With DFT (PBEsol), we obtain for CuBGeS4 (I-4) (remark: doubtful) a hole conductivity effective mass (directional harmonic mean) of 0.481 m_e.
With LAK, we obtain for LuBiH2O2S2 (Pm) (on the lattice of YLuH2O2S2) (remark: doubtful) a hole conductivity effective mass (directional harmonic mean) of 0.323 m_e.
Calculations on Ba2GaO3Br (P4/nmm) (at 6 GPa) with hybrid DFT (HSE06) (remark: doubtful) yield a hole conductivity effective mass (directional harmonic mean) of 2.282 m_e.
With TASK, we obtain for La2S2HF (P-6m2) a hole conductivity effective mass (directional harmonic mean) of 1.065 m_e.
Calculations on CsRhS2 (R-3m) with DFT (PBEsol) yield a hole conductivity effective mass (directional harmonic mean) of 0.977 m_e, a shear modulus (VRH average) of 39.76 GPa, a Young's modulus E in the Hill approximation of 100.8 GPa, a second-order elastic constant C11 of 150.9 GPa and a second-order elastic constant C12 of 45.95 GPa.
With DFT (PBEsol), we obtain for chalcopyrite silver aluminium telluride (-3% biaxial strain in the (100) plane) a hole conductivity effective mass (directional harmonic mean) of 0.238 m_e, an E_strain of 9.565 meV per atom and a mean biaxial stress (tension positive) of -1.689 GPa.
With vdW-DF, we obtain for carbon diselenide (CSe2) (P4_2/mnm) (remark: doubtful) a hole conductivity effective mass (directional harmonic mean) of 2.470 m_e.
With DFT (r2SCAN), we obtain for CsAs4N3O6 (P6/mmm) (+3.6% shear strain between [1-100] and [11-20]) (remark: doubtful) a hole conductivity effective mass (directional harmonic mean) of 2.420 m_e.
With LAK, we obtain for FrCsNaSb (P-3m1) a hole conductivity effective mass (directional harmonic mean) of 2.414 m_e.
With rVV10, we obtain for C6H6In2F2O4 (P-1) (at 0.5 GPa) (remark: doubtful) a hole conductivity effective mass (directional harmonic mean) of 3.137 m_e.
With rSCAN, we obtain for PdPtSe2O6 (P-1) (-3% uniaxial strain along [001]) a hole conductivity effective mass (directional harmonic mean) of 1.950 m_e.
Calculations on BaPb4S5 (Immm) with DFT (r2SCAN) (remark: doubtful) yield a hole conductivity effective mass (directional harmonic mean) of 0.290 m_e.
Calculations on C12H8AuN5O3 (C2) (-1.5% biaxial strain in the (001) plane) with HSE06+D3(BJ) (remark: doubtful) yield a hole conductivity effective mass (directional harmonic mean) of 1.921 m_e.
With DFT (PBEsol), we obtain for BAl6P2As5 (Imm2) (-0.5% biaxial strain in the (001) plane) a hole conductivity effective mass (directional harmonic mean) of 0.281 m_e, an E_strain of 0.417 meV per atom and a mean biaxial stress (tension positive) of -0.636 GPa.
With DFT (r2SCAN), we obtain for K3NaAg2SbBi (P1) a hole conductivity effective mass (directional harmonic mean) of 1.068 m_e and an energy relative to the Pm ordering with 48% unlike pairs of 0.886 meV per atom.
With DFT (r2SCAN), we obtain for Sc3InAlN5 (R3m) (at 2 GPa) a hole conductivity effective mass (directional harmonic mean) of 0.653 m_e.